{"compound": "OH adsorbed on amorphous SiO2 with 4.1 F per nm²", "system": "coverage 0.69 per nm², intact", "method": "r2SCAN+rVV10", "remark": "not checked against measurements; one small patch, and a learned potential made the glass; the surface is metastable, as it has a lower form", "adsorption energy (negative if bound) [eV]": -0.51}
{"compound": "SiI4 adsorbed on silicon (100)-(2×1) terminated with one H per dimer atom", "system": "molecularly adsorbed at 0.85 per nm²", "method": "ωB97M-V//r2SCAN+rVV10", "remark": "not checked against measurements", "adsorption energy (negative if bound) [eV]": -0.60}
{"compound": "hexafluorobutadiene adsorbed on amorphous Al2O3 with 7.2 F per nm²", "system": "molecularly adsorbed at 0.90 per nm²", "method": "RPBE-D3//r2SCAN+rVV10", "remark": "not checked against measurements; one small patch, and a learned potential made the glass; the surface is metastable, as it has a lower form", "adsorption energy (negative if bound) [eV]": -0.57}
{"compound": "MgCp2 adsorbed on fluorinated monoclinic HfO2(-111), with 18.3 F per nm²", "system": "molecularly adsorbed at 0.76 per nm²", "method": "ωB97M-V//r2SCAN+rVV10", "remark": "not checked against measurements; partly dissociated, with a bond stretched by over 18%; the surface is metastable, as it has a lower form; a bond of the surface opens", "adsorption energy (negative if bound) [eV]": -1.10}
{"compound": "SiH2F2/NiSi(111) with mixed Ni/Si termination", "method": "r2SCAN+rVV10//rev-vdW-DF2", "remark": "the same calculation in rev-vdW-DF2 missed its lab check", "adsorption energy (negative if bound) [eV]": -0.30, "formation energy (against HF(g), SiH4(g) and H2(g)) [eV]": -2.91}
{"compound": "atomic H adsorbed on a free monolayer of h-BN", "system": "coverage of 0.74 × 10¹⁴ cm⁻²", "method": "RPBE-D3//r2SCAN+rVV10", "remark": "not checked against measurements", "adsorption energy (negative if bound) [eV]": -0.04, "adsorption energy (against half a free H2 molecule) [eV]": 2.25}
{"compound": "AlMe3 adsorbed on amorphous Si3N4 with 4.3 F and 4.3 NH per nm²", "system": "molecularly adsorbed at 0.86 per nm²", "method": "RPBE-D3//r2SCAN+rVV10", "remark": "not checked against measurements; one small patch, and a learned potential made the glass; counts from the monomer, though the vapour can be largely dimers; the surface is metastable, as it has a lower form", "adsorption energy (negative if bound) [eV]": -0.93}
{"compound": "SiH2 on Ir(111) precovered with 0.25 ML O in fcc sites, (2×2) cell", "system": "molecularly adsorbed at 0.98 per nm²", "method": "rev-vdW-DF2", "remark": "not checked against measurements; at best metastable, as a reacted form is lower in r2SCAN+rVV10; a bond of the surface opens", "adsorption energy (negative if bound) [eV]": -4.27}
{"compound": "Al(N(CH3)2)Br2/Al3Ti(110) (Al-terminated)", "method": "RPBE//rev-vdW-DF2", "remark": "the same calculation in rev-vdW-DF2 missed its lab check", "adsorption energy (negative if bound) [eV]": -1.32, "formation energy (against Al(s), HBr(g), CH4(g), NH3(g) and H2(g)) [eV]": -1.30}
{"compound": "O2(ads) on bare α-phase MoO3(010)", "system": "molecularly adsorbed at 0.77 per nm²", "method": "RPBE-D3//r2SCAN+rVV10", "remark": "not checked against measurements", "adsorption energy (negative if bound) [eV]": -0.06}
{"compound": "AlMe2Cl adsorbed on bare Co(0001)", "system": "coverage 1.19 per nm², intact", "method": "r2SCAN+rVV10", "remark": "this method missed its lab check; partly dissociated, with a bond stretched by over 18%; counts from the monomer, though the vapour can be largely dimers; at best metastable, as a reacted form is lower in r2SCAN+rVV10", "adsorption energy (negative if bound) [eV]": -1.76}
{"compound": "SiMe2(NMe2)2 adsorbed on Ru(0001), with a quarter layer of O in hcp hollows (2×2)", "system": "molecularly adsorbed at 0.99 per nm²", "method": "r2SCAN+rVV10", "remark": "not checked against measurements", "adsorption energy (negative if bound) [eV]": -1.54}